First-principles data

PbAgNaBr$_4$ (Imma, orthorhombic) by r2SCAN+rVV10 -> hole mass (along c) 1.8 m_e, hole mass (along b) 3.0 m_e, hole mass (along a) 5.7 m_e
Ca$_6$TeSe$_5$ (C2/m, monoclinic) by hybrid DFT (HSE06) -> calculated least direct gap 3.38 eV, calculated band gap with spin-orbit coupling 2.58 eV, calculated least direct gap with spin-orbit coupling 3.24 eV
C$_{11}$H$_9$AgClN$_3$S (P$\bar{1}$, triclinic) by r2SCAN+rVV10 shifted to the HSE06 gap -> refractive index at 589 nm (at 8° from b) 1.64, refractive index at 589 nm (nearly perpendicular to the bc plane) 2.00, refractive index at 589 nm (at 6° from c) 2.20
tetragonal MnFeAs (P4/nmm) by DFT (r2SCAN) (remark: metallic, and in good metals electrons carry most of the heat) -> bulk over shear modulus 1.86, longitudinal sound speed 4.86 km/s, transverse sound speed 2.72 km/s, mean sound speed 3.03 km/s, Debye temperature 369 K, minimum lattice thermal conductivity 0.96 W/(m K)
ScCo$_2$KCl$_8$ (C2/m, monoclinic) by r2SCAN+U+rVV10 shifted to the HSE06 gap -> onset of direct absorption at 1 per μm 4.30 eV, calculated onset above band gap 0.17 eV, onset of direct absorption at 10 per μm 4.74 eV, direct absorption at 589 nm 0.00 per μm, efficiency of an ideal solar cell 0.5 μm thick by direct absorption 0.0 %
Rh2PdSi2 (P4/mbm) by DFT (r2SCAN) -> states at the Fermi level 0.37 per eV per atom
stannite CdAg$_2$GeSe$_4$ (I$\bar{4}$2m, tetragonal) by r2SCAN+rVV10 shifted to the HSE06 gap -> calculated onset above band gap 0.02 eV, onset of direct absorption at 10 per μm 2.10 eV, direct absorption at 589 nm 10 per μm, efficiency of an ideal solar cell 0.5 μm thick by direct absorption 27.5 %
InAu$_4$Ag$_4$ (I4/mmm, tetragonal) by DFT (r2SCAN) -> reflectance (450 nm) 58 %, reflectance (550 nm) 76 %, reflectance (633 nm) 87 %, reflectance (650 nm) 88 %
Tl2Mo9S11 (R-3) by DFT (r2SCAN) -> mean Bader basin volume (Tl) 30.6 Å³, mean Bader basin volume (Mo) 13.5 Å³, mean Bader basin volume (S) 24.5 Å³
NpLaRb$_2$O$_6$ (Fm$\bar{3}$m, cubic) by r2SCAN + spin-orbit coupling -> valence spin splitting 0.00 meV, valence spin splitting coefficient α 0.00 eV Å, conduction spin splitting 0.00 meV, conduction spin splitting coefficient α 0.00 eV Å
Y$_2$LiNaTe$_4$ (P2/m, monoclinic) by r2SCAN+rVV10 -> nearest neighbours (Y–Te) 3.06 Å, nearest neighbours (Li–Te) 3.11 Å, nearest neighbours (Na–Te) 3.14 Å
BaAg2Al4 (Cmmm) by DFT (r2SCAN) -> electrons per atom (filled shells, Ba 5p) 6.0, band centre from the Fermi level (filled shells, Ba 5p) -13.51 eV, electrons per atom (filled shells, Ag 4d) 9.8, band centre from the Fermi level (filled shells, Ag 4d) -5.49 eV, electrons per atom (filled shells, Al 3p) 2.2, band centre from the Fermi level (filled shells, Al 3p) -3.57 eV